{"compound": "Ru4Zn2GaGe", "space_group": "P4/mmm, #123", "method": "HSE06", "remark": "doubtful: it includes the strain energy of another functional's geometry", "E_f [eV per atom]": -0.19}
{"compound": "MgSc2Au", "space_group": "Fm-3m, #225", "method": "r2SCAN-L", "E_f [eV per atom]": -0.38}
{"compound": "stannite Cu2HgSnTe4", "method": "r²SCAN", "E_f [eV per atom]": -0.19}
{"compound": "CsK3Zn2Se4", "space_group": "Cm, #8", "method": "GGA-PBEsol", "E_f [eV per atom]": -1.02}
{"compound": "CdHe2TiF6", "space_group": "Fm-3m", "method": "GGA-PBEsol", "E_f [eV per atom]": -2.36}
{"compound": "AgIr2CuAl4", "space_group": "P4mm, #99", "method": "r2SCAN+D3(BJ)", "E_f [eV per atom]": -0.57}
{"compound": "InAl7As5Sb3", "space_group": "R3m", "method": "GGA-PBEsol", "E_f [eV per atom]": -0.26}
{"compound": "Sr4SnTe5", "space_group": "R-3m, #166", "method": "PET-MAD-S 1.6 (machine-learned potential)", "E_f [eV per atom]": -1.69}